Simulation summary

## rhombohedral LiMgGaTeO6 (No. 146)
HSE06 results
calculated Eg: 4.24 eV

## orthorhombic lead iodide (No. 62)
HSE06 results
calculated Eg: 3.12 eV
experimental value: PbI2 (phase not stated): band gap = 2.5 eV (bulk)

## Nb2CuBe3 (R-3m)
r2SCAN results
remark: the magnetic order is undecided
net spin moment: 0.00 μB per atom

## orthorhombic ZrCrB4 (No. 65)
PBE results
calculated Eg: 0.00 eV